DFT results

Q: What does r²SCAN give for a Ga atom (bonded to 5 O; 4.00 Å from the defect) at interstitial H (charge -1; as a hydroxyl; nearest metals Zn at 2.3 Å, Ga at 2.4 Å, Ga at 2.5 Å, Zn at 2.6 Å and Ga at 3.3 Å) in non-crystalline Ga-Zn oxide of metal composition Ga:Zn = 2:1 (remark: such values missed their lab check; a learned potential made the glass; it may ionize in a larger cell; metals trap two of the electrons)?
A: The quadrupole coupling C_Q of ⁷¹Ga is 9.9 MHz and the field-gradient asymmetry η is 0.57.

Task: estimate the r²SCAN result for a Ga atom (bonded to 5 O; 3.86 Å from the defect) at an O vacancy holding one H (charge +1; as H on metal; the missing O was bonded to 1 In and 2 Ga; nearest metals Ga at 1.9 Å, Ga at 1.9 Å, In at 2.4 Å, In at 3.4 Å and Ga at 3.5 Å) in non-crystalline In-Ga oxide of metal composition In:Ga = 1:1 (remark: such values missed their lab check; a learned potential made the glass).
Answer: quadrupole coupling C_Q of ⁷¹Ga -10.9 MHz and field-gradient asymmetry η 0.74